Simulation summary

r2SCAN, for the best-conducting or the mean polarisation predicts that hexagonal Sc₃Tc (space group P6₃/mmc) (remark: above a zero of ε1 at 0.41 eV that is too damped to count) has a ħω_p of the lowest plasmon (most conductive polarisation or polarisation average) of 9.56 eV.

r2SCAN, for the best-conducting or the mean polarisation predicts that InZr2Te4 (space group P2/m) has a ħω_p of the lowest plasmon (most conductive polarisation or polarisation average) of 0.71 eV.

r2SCAN+rVV10, for the best-conducting or the mean polarisation gives orthorhombic HfNb₂Mo (space group Immm) (remark: above a zero of ε1 at 2.25 eV that is too damped to count) a ħω_p of the lowest plasmon (most conductive polarisation or polarisation average) of 10.53 eV.

r2SCAN, for the best-conducting or the mean polarisation predicts that Ti3MoNi (space group R3m) (remark: above a zero of ε1 at 0.22 eV that is too damped to count) has a ħω_p of the lowest plasmon (most conductive polarisation or polarisation average) of 15.46 eV.

r2SCAN, for the best-conducting or the mean polarisation predicts that tetragonal LaMgGeSi (space group I4₁/amd) (remark: above a zero of ε1 at 1.36 eV that is too damped to count) has a ħω_p of the lowest plasmon (most conductive polarisation or polarisation average) of 14.36 eV.

r2SCAN, for the best-conducting or the mean polarisation gives CuAl2-type Ta₂Ni (space group I4/mcm) (remark: above a zero of ε1 at 1.19 eV that is too damped to count) a ħω_p of the lowest plasmon (most conductive polarisation or polarisation average) of 9.02 eV.

r2SCAN, for the best-conducting or the mean polarisation gives orthorhombic Dy₆Ni₂Si (space group Immm) (remark: above a zero of ε1 at 0.57 eV that is too damped to count) a ħω_p of the lowest plasmon (most conductive polarisation or polarisation average) of 13.54 eV.

r2SCAN, for the best-conducting or the mean polarisation gives Sc4SiS2 (space group Cmcm) (remark: above a zero of ε1 at 1.81 eV that is too damped to count) a ħω_p of the lowest plasmon (most conductive polarisation or polarisation average) of 17.56 eV.

r2SCAN, for the best-conducting or the mean polarisation predicts that hexagonal AcHg₂ (space group P6/mmm) (remark: above a zero of ε1 at 2.47 eV that is too damped to count) has a ħω_p of the lowest plasmon (most conductive polarisation or polarisation average) of 9.03 eV.

r2SCAN, for the best-conducting or the mean polarisation predicts that C40 VSi₂ (remark: above a zero of ε1 at 0.70 eV that is too damped to count) has a ħω_p of the lowest plasmon (most conductive polarisation or polarisation average) of 21.25 eV.

r2SCAN, for the best-conducting or the mean polarisation predicts that tetragonal Fe₅Ni₃ (space group P4/mmm) (remark: above a zero of ε1 at 1.35 eV that is too damped to count) has a ħω_p of the lowest plasmon (most conductive polarisation or polarisation average) of 12.07 eV.

PBEsol, for the best-conducting or the mean polarisation gives HfTi4Bi4 (space group I4/m) (wavelength: 555, thickness: 200) (remark: above a zero of ε1 at 1.47 eV that is too damped to count) a ħω_p of the lowest plasmon (most conductive polarisation or polarisation average) of 16.41 eV.

r2SCAN, for the best-conducting or the mean polarisation predicts that monoclinic Ta₂Se (space group C2/m) (remark: above a zero of ε1 at 1.06 eV that is too damped to count) has a ħω_p of the lowest plasmon (most conductive polarisation or polarisation average) of 22.12 eV.

r2SCAN, for the best-conducting or the mean polarisation gives Ta6S (space group P-1) (remark: above a zero of ε1 at 0.12 eV that is too damped to count) a ħω_p of the lowest plasmon (most conductive polarisation or polarisation average) of 21.94 eV.

r2SCAN, for the best-conducting or the mean polarisation predicts that cubic Ti₄O₃N (space group Pm-3m) has a ħω_p of the lowest plasmon (most conductive polarisation or polarisation average) of 4.22 eV.

r2SCAN, for the best-conducting or the mean polarisation predicts that LaCo2B2 (space group I4/mmm) (remark: above a zero of ε1 at 0.83 eV that is too damped to count) has a ħω_p of the lowest plasmon (most conductive polarisation or polarisation average) of 13.92 eV.

r2SCAN, for the best-conducting or the mean polarisation gives tetragonal ordered ScIn₀.₇₅Al₀.₂₅ (space group P4/mmm) (wavelength: 1064, thickness: 10) (remark: above a zero of ε1 at 1.35 eV that is too damped to count) a ħω_p of the lowest plasmon (most conductive polarisation or polarisation average) of 13.69 eV.

r2SCAN, for the best-conducting or the mean polarisation predicts that MnP-type PtGe (space group Pnma) (remark: above a zero of ε1 at 1.44 eV that is too damped to count) has a ħω_p of the lowest plasmon (most conductive polarisation or polarisation average) of 18.15 eV.

r2SCAN, for the best-conducting or the mean polarisation predicts that full-Heusler Co₂HfGa (remark: above a zero of ε1 at 1.12 eV that is too damped to count) has a ħω_p of the lowest plasmon (most conductive polarisation or polarisation average) of 16.49 eV.

PBEsol, for the best-conducting or the mean polarisation predicts that Ca3N (space group P-3m1) (wavelength: 1064, thickness: 10) (remark: above a zero of ε1 at 2.42 eV that is too damped to count) has a ħω_p of the lowest plasmon (most conductive polarisation or polarisation average) of 10.46 eV.

r2SCAN, for the best-conducting or the mean polarisation gives Sc3P2Te (space group P63/mmc) (remark: above a zero of ε1 at 0.82 eV that is too damped to count) a ħω_p of the lowest plasmon (most conductive polarisation or polarisation average) of 17.46 eV.

r2SCAN, for the best-conducting or the mean polarisation predicts that cubic NiGaSn (space group F-43m) (remark: above a zero of ε1 at 1.72 eV that is too damped to count) has a ħω_p of the lowest plasmon (most conductive polarisation or polarisation average) of 14.85 eV.

r2SCAN, for the best-conducting or the mean polarisation predicts that tetragonal Sc₂O (space group I4₁/amd) (remark: above a zero of ε1 at 1.80 eV that is too damped to count) has a ħω_p of the lowest plasmon (most conductive polarisation or polarisation average) of 7.48 eV.

r2SCAN, for the best-conducting or the mean polarisation predicts that tetragonal SmAuGa₃ (space group I4mm) (remark: above a zero of ε1 at 0.60 eV that is too damped to count) has a ħω_p of the lowest plasmon (most conductive polarisation or polarisation average) of 13.79 eV.